Computed values

crystal  space group  case  method  remark  result
InGaZnO4 (amorphous, low density, 5.53 g/cm³)  -  In atom (neighbours O at 2.03, 2.14, 2.18 and 2.25 Å; nearest metal Zn at 2.96 Å; 1.88 Å from the defect) with the most spin in its sphere at an O vacancy (charge +1; the missing O was bonded to 2 In and 2 Zn; nearest metals In at 1.9 Å, In at 2.2 Å, Zn at 2.4 Å, Zn at 3.1 Å and Zn at 3.6 Å)  HSE06 on r²SCAN geometries  not checked against measurements; a learned potential made the glass; this method's Ga and In couplings were 30 to 70% too small in two measured radicals; the isotropic part lacks core polarization; this form is never the stable one in HSE06  isotropic ¹¹⁵In hyperfine coupling 2801 MHz; principal ¹¹⁵In hyperfine value (smallest in size) 2721 MHz; principal ¹¹⁵In hyperfine value (middle in size) 2724 MHz; principal ¹¹⁵In hyperfine value (largest in size) 2957 MHz
α-cristobalite SiO2(101) with 4.9 single silanols per nm²  -  F atom (in CF2O; bonded to C; one of 2 alike) of reacted COF2 (turned into CHF2O2 (with OH from the slab, on Si)), coverage 0.61 per nm²  r²SCAN ΔSCF on r²SCAN+rVV10 geometries  not checked against measurements; other products may be lower  core-level F 1s binding-energy shift (relative to F bonded to C in gaseous COF2) -2.56 eV; initial-state part of the F 1s shift (relative to F bonded to C in gaseous COF2) -1.41 eV; final-state (screening) part of the F 1s shift (relative to F bonded to C in gaseous COF2) -1.15 eV
two-atom system of uncharged S and Bi in free space  -  classical trajectories on the repulsive branch of the lowest potential curve found, at the stated c.m. energy  scalar-relativistic CCSD(T)  not checked against measurements  momentum-transfer cross section (at 100 eV) 4.68 Å²; momentum-transfer cross section (at 300 eV) 2.84 Å²; momentum-transfer cross section (at 1000 eV) 1.51 Å²
Cl-atom loss on electron ionization of gaseous RhCl(CO) (products: Rh(CO)⁺ + Cl + 2 e⁻)  -  -  ωB97M-V//ωB97X-D3(BJ)  not checked against measurements; a ground state's spin is unsure  thermochemical threshold energy at 0 K 10.97 eV
Si32P4O74 supercell representing PSG with Si/P = 8  -  one CH4 molecule, transition state with closest guest–host pair H···O at 2.08 Å, in one cell's bottleneck centred 2.08 Å from the nearest atom of the glass without the guest  r²SCAN+rVV10  the glass is a bond-switching model  harmonic wavenumber of the guest with the glass held still (highest mode) 3320 cm-1; harmonic wavenumber of the guest with the glass held still (2nd highest mode) 3210 cm-1; harmonic wavenumber of the guest with the glass held still (3rd highest mode) 3150 cm-1; harmonic wavenumber of the guest with the glass held still (4th highest mode) 3040 cm-1; harmonic wavenumber of the guest with the glass held still (5th highest mode) 1590 cm-1; harmonic wavenumber of the guest with the glass held still (6th highest mode) 1570 cm-1
Pca2₁ Hf0.5Zr0.5O2 with 6.25% Cr on cation sites, compensated by vacancies on 1.56% of O sites  -  unstressed, a single quasi-random Hf15Zr15Cr2O63 supercell, uniform P reversal in which polar and spacer layers trade places  r²SCAN+rVV10  not checked against measurements  energy of the reversed state relative to the start, with the dopants left in place 21.1 meV per formula unit; spontaneous polarization (half the charge switched along c) 46.8 μC/cm²
GeO2/Ge(110) interface  -  O atom (bonded to 2 Ge at 1.75 Å with an angle of 120°; 5.1 Å into the amorphous GeO2 from the interface) in a stack  r²SCAN ΔSCF on HSE06 geometries  atoms' shifts narrowly missed their lab check; one small model of the interface  core-level O 1s binding-energy shift (relative to the mean line inside the amorphous GeO2) -0.10 eV
the gas-phase dissociation TaCl5(PMe3)⁻ → TaCl4(PMe3) + Cl⁻  -  -  ωB97M-V//ωB97X-D3(BJ)  not checked against measurements  dissociation energy at 0 K 2.39 eV
SiHCl* → SiCl* + H* on the Si-terminated (10-11) surface of hexagonal MoSi2  -  -  harmonic transition-state theory on rev-vdW-DF2  this method missed its lab check on barriers; an earlier saddle may be higher; no saddle was found on the path  log10 of the forward rate constant in s⁻¹ (200 °C) 13.0; log10 of the forward rate constant in s⁻¹ (300 °C) 13.1; log10 of the forward rate constant in s⁻¹ (400 °C) 13.1; log10 of the backward rate constant in s⁻¹ (300 °C, per site at unit coverages) 8.7
amorphous multicomponent oxide with In, Ga and Zn cations in a mole ratio of 3:1:2  -  O atom (bonded to 1 In and 2 Zn; 3.43 Å from the defect) at an O vacancy (charge 0; the missing O was bonded to 1 In, 1 Ga and 2 Zn; nearest metals Ga at 1.7 Å, In at 1.9 Å, Zn at 2.4 Å, Zn at 2.9 Å and Zn at 2.9 Å)  LAK on r²SCAN geometries  such values missed their lab check; a learned potential made the glass; includes a lasting rearrangement of the glass  quadrupole coupling C_Q of ¹⁷O 4.51 MHz
amorphous HfO2 with 6.7×10¹⁴ OH/cm²  -  reaction O-H* + Hf(NMe2)4 → O-Hf(NMe2)3* + HNMe2 (Hf(NMe2)4 = tetrakis(dimethylamido)hafnium) at a full inhibitor layer of trimethoxy(propyl)silane (bound by Si(nPr)(OMe)3 + H* → SiC5H13O2* + CH4O; 2.5 per nm²), in-plane cell area 1.19 nm²  optB88-vdW//r²SCAN+rVV10  not checked against measurements; an unconfirmed saddle; one patch of a glass that a learned potential made  transition-state energy (relative to the separated reactants) 1.68 eV; activation barrier (from the adsorbed state) 2.59 eV; shift of the transition-state energy by the inhibitor (inhibited less uninhibited surface, each at its best site) 3.69 eV
amorphous oxide of In and Ga in the atomic ratio 3:1  -  In atom (bonded to 5 O; 3.73 Å from the defect) at an O vacancy holding one H (charge +1; as H on metal; the missing O was bonded to 3 In and 1 Ga; nearest metals In at 2.0 Å, In at 2.2 Å, In at 2.3 Å, Ga at 2.9 Å and In at 3.7 Å)  r²SCAN  not checked against measurements; a learned potential made the glass; without the cell's charged background, about 0.2 eV higher per unit of positive charge; with the core hole its sign may differ  initial-state In 1s binding-energy shift (relative to its element's mean in the defect-free film) 0.04 eV; initial-state In 1s binding-energy shift (relative to the same atom without the defect) 0.11 eV
H2 adsorbed on Rh(111) precovered with 11.9 O per nm²  -  1.01 nm² cell  RPBE//rev-vdW-DF2  the same calculation in rev-vdW-DF2 missed its lab check on clean surfaces  adsorption energy (negative if bound) 0.11 eV
gas-phase dissociation Ti(NEt2)2 → Ti(NEt2) + NEt2  -  -  B2GP-PLYP-D3(BJ)//ωB97X-D3(BJ)  not checked against measurements; a ground state's spin is unsure; an electronic state is unsure  bond dissociation energy at 0 K 3.65 eV
reaction C2H6* → 2 CH3* on Ni-terminated δ-Ni2Si(100) (axes b < a < c)  -  -  harmonic transition-state theory on RPBE//rev-vdW-DF2  -  log10 of the forward rate constant in s⁻¹ (200 °C) -9.4; log10 of the forward rate constant in s⁻¹ (300 °C) -5.6; log10 of the forward rate constant in s⁻¹ (400 °C) -3.0; log10 of the backward rate constant in s⁻¹ (300 °C, per site at unit coverages) -0.1; log10 of the reaction probability per collision from the gas (300 °C) -21.3
surface reaction CHOH* → COH* + H* on the Si-terminated MnP-type RhSi(011) surface (axes b < a < c)  -  -  optB88-vdW//rev-vdW-DF2  not checked against measurements  reaction energy (each species adsorbed separately) 0.73 eV
bare (110) face of molybdenum  -  reaction Hf(MeCp)2Me(OMe) → Hf(MeCp)2(OMe)* + Me* (Hf(MeCp)2Me(OMe) = methoxo(methyl)bis(methylcyclopentadienyl)hafnium), in-plane cell area 1.12 nm²  optB88-vdW//r²SCAN+rVV10  not checked against measurements  reaction energy (from the separated reactants to the adsorbed products, with the surface annealed) -2.91 eV
Si dangling bond (backed by two N and one O) with added H near the interface of SiO2 on Si3N4  -  0.7 angstroms inside the Si3N4 (amorphous) from interface 2  HSE  one site in one model; shallow levels aren't counted; a lower structure may be missing  stable charge across the gap of amorphous Si3N4 0.00 e
ZnEt2 adsorbed on amorphous Al2O3 with 7.2 F per nm²  -  molecular adsorption, coverage 0.45 nm⁻²  r²SCAN+rVV10  one small patch, and a learned potential made the glass; the surface is metastable, as it has a lower form; at best metastable, as a reacted form is lower in r2SCAN+rVV10; a bond of the surface opens  deformation energy of the surface 1.29 eV; deformation energy of the adsorbate 1.09 eV; interaction energy of the deformed adsorbate and surface -3.44 eV; nonlocal dispersion term of the adsorption energy -0.40 eV
gaseous BF2(NH3)  -  name: amminedifluoroboron  ωB97M-V//ωB97X-D3(BJ)  a structure keeps a stray imaginary mode  change in the cation's energy on relaxing from the neutral's geometry -1.73 eV
gas-phase dissociative electron attachment e⁻ + TeH(SiMe3) → TeH⁻ + SiMe3  -  -  r²SCAN-D4//ωB97X-D3(BJ)  not checked against measurements  thermochemical threshold energy at 0 K 0.79 eV
a-Si3N4 with 4.3 NH2/nm² and 4.3 NH/nm²  -  RuO4 adsorbed on a full inhibitor layer of benzenethiol (bound by PhSH + NH2* → C6H5S* + NH3; 3.4 per nm²), less one molecule per cell,, in-plane cell area 1.16 nm²  optB88-vdW//r²SCAN+rVV10  not checked against measurements; one patch of a glass that a learned potential made; the slab has a lower form  molecular adsorption energy (negative if bound) -0.59 eV
bare (0001) face of ruthenium  -  reaction [C2H5O]* + Hf(OtBu)4 → OtBu* + [C2H5O]Hf(OtBu)3 (Hf(OtBu)4 = tetrakis(tert-butoxo)hafnium) at a full inhibitor layer of ethanol (bound by EtOH → C2H5O* + ½ H2; 5.7 per nm²), less one molecule per cell,, in-plane cell area 1.57 nm²  r²SCAN+rVV10  an unconfirmed saddle  reacting Hf-O distance at the transition state (shorter of two) 1.98 Å; reacting Hf-O distance at the transition state (longer of two) 2.95 Å; reacting O-Ru distance at the transition state 2.50 Å
gaseous PO  -  name: phosphorus monoxide  ωB97M-V//ωB97X-D3(BJ)  -  P 3p share of the extra electron's orbital in the relaxed anion 72 %; O 2p share of the extra electron's orbital in the relaxed anion 23 %; share of the extra electron's orbital in the relaxed anion that lies outside the free atoms' occupied shells 5 %; root-mean-square radius of the extra electron's orbital in the relaxed anion 1.8 Å
fivefold-coordinated site on ScF3(100)  -  reaction Sc* + 3 F* + 3 SiBr4(g) → Sc vacancy + ScBr3(g) + 3 SiFBr3(g) at a top Sc atom (originally bonded to 5 F), 1.62 nm² slab cell  HSE06-D3(BJ)//r²SCAN+rVV10  r2SCAN+rVV10 missed its lab check on which materials etch; the vacancy's form may be peculiar to r2SCAN+rVV10  overall reaction energy per atom removed 4.71 eV
beta1-NiZn  -  r2SCAN-relaxed structure  LAK + Boltzmann transport with a constant relaxation time  the same calculation in r2SCAN missed its lab check on Hall coefficients for a constant mean free path; so anisotropic that a polycrystal's value can lie far from the mean  ordinary weak-field Hall coefficient at 295 K (negative if electron-like) (field along a) -0.121 ×10⁻¹⁰ m³/C; ordinary weak-field Hall coefficient at 295 K (negative if electron-like) (field along c) 1.46 ×10⁻¹⁰ m³/C; ordinary weak-field Hall coefficient at 295 K (negative if electron-like) (averaged over directions) 0.408 ×10⁻¹⁰ m³/C
ZnO (wurtzite), Li content 4.17% and Ga content 4.17% of cation sites  -  no applied stress, one SQS realization with cell contents Zn44Li2Ga2O48  r²SCAN  the same calculation in r2SCAN+rVV10 missed its lab check  optical permittivity perpendicular to c 4.22; optical permittivity along c 4.28
Si  -  Pd_Si defect  HSE  unreliable, as a larger cell changes the relaxation energy greatly  mean phonon energy (hole capture at charge -1) 37 meV
an adlayer of NH2 on Cu(111)  -  0.9 nm² cell  r²SCAN+rVV10//rev-vdW-DF2  -  mean formation energy per adsorbate (1.1 per nm², against NH3(g) and H2(g)) -0.10 eV; mean formation energy per adsorbate (4.4 per nm², against NH3(g) and H2(g)) -0.12 eV; mean formation energy per adsorbate (6.7 per nm², against NH3(g) and H2(g)) -0.09 eV; mean formation energy per adsorbate (8.9 per nm², against NH3(g) and H2(g)) -0.12 eV; mean formation energy per adsorbate (11.1 per nm², against NH3(g) and H2(g)) 0.21 eV; mean formation energy per adsorbate (13.3 per nm², against NH3(g) and H2(g)) 0.40 eV
orthorhombic Ti3Pt5  Ibam  at the r2SCAN equilibrium geometry, lattice constants ordered a < c < b  r²SCAN  -  mean Fermi velocity 2.83 ×10⁵ m/s
two-atom system of uncharged S and Ru in free space  -  pair potential normalized to the Coulomb repulsion of the bare nuclei, lowest electronic state obtained  scalar-relativistic r²SCAN  not checked against measurements  screening function (1.2 Å apart) 0.00434; screening function (1.3 Å apart) 0.00272; screening function (1.4 Å apart) 0.00157; screening function (1.5 Å apart) 0.000771; screening function (1.6 Å apart) 0.000205; screening function (1.8 Å apart) -0.000539
Al/Ta co-substituted ZrO2 (monoclinic, P21/c) with cation fractions of 12.5% and 12.5%, respectively  -  no applied stress, one SQS realization with cell contents Zr24Al4Ta4O64  r²SCAN+rVV10  -  mean static permittivity (at fixed strain) 20.3; lowest principal static permittivity (at fixed strain) 16.9; middle principal static permittivity (at fixed strain) 21.1; highest principal static permittivity (at fixed strain) 23.0